First-principles data

[DD-PBE0 on HSE06 geometries] 4H-carborundum, B incorporated on the C sublattice adjacent to an interstitial F atom, 4H polytype, charge +1, spin 1/2, on the quasi-cubic site of C, about Cs symmetry, nucleus: F with 1 B at 1.43 Å and 1 Si at 1.68 Å, part of the defect, 1.43 Å from the atom with the most spin: isotropic ¹⁹F hyperfine coupling constant = 158 MHz, anisotropic ¹⁹F hyperfine constant b (A∥ = a + 2b) = 72.6 MHz, local spin population from Voronoi analysis = 0.047 electrons
[HSE] gallium(III) nitride (GaN), P incorporated on the N sublattice adjacent to an interstitial F atom, charge 0, spin 1/2, about Cs symmetry, nucleus: F with 1 P at 2.07 Å, 3 Ga at 2.08 to 2.11 Å and 2 N at 2.36 Å, part of the defect, 2.07 Å from the atom with the most spin (remark: this charge is never the stable one; in a test radical the isotropic part was over 25% off the all-electron value): isotropic ¹⁹F hyperfine coupling constant = 575 MHz, anisotropic ¹⁹F hyperfine constant b (A∥ = a + 2b) = 258 MHz
[HSE] cubic yttrium(III) oxide, F incorporated on the O sublattice, charge 0, spin 1/2, about C1 symmetry, nucleus: F with 4 Y at 2.33 to 2.60 Å, part of the defect, 2.6 Å from the atom with the most spin (remark: this charge is never the stable one; in a test radical the isotropic part was over 25% off the all-electron value): isotropic ¹⁹F hyperfine coupling constant = 75.9 MHz, anisotropic ¹⁹F hyperfine constant b (A∥ = a + 2b) = 5.12 MHz
[DD-PBE0 on HSE06 geometries] baddeleyite-type hafnium dioxide, F incorporated on the O sublattice adjacent to an interstitial H atom, charge +1, spin 1/2, on the O site with 3 Hf at a mean 2.08 Å, about C1 symmetry, nucleus: F with 3 Hf at 2.15 to 2.26 Å and 1 O at 2.47 Å, part of the defect, 3.9 Å from the atom with the most spin (remark: this charge is never the stable one): isotropic ¹⁹F hyperfine coupling constant = -0.32 MHz, anisotropic ¹⁹F hyperfine constant b (A∥ = a + 2b) = 0.69 MHz, local spin population from Voronoi analysis = 0.001 electrons